HfSe3 [P21/m] / DFT-LDA / volume: 22 Å³/atom